Computed values

Within HSE06, an O vacancy near the interface of SiO2 on the polar faces of 4H-SiC (model 3) (3.2 Å into the amorphous SiO2 from interface 1, the Si face, (0001), of 4H-SiC against SiO2, at a site bonded to 2 Si) (remark: one site in one model) is found to have a net spin moment (charge state -2) of 0.00 μB and a shortest distance across the vacancy, Si-Si (charge state -2) of 4.14 Å.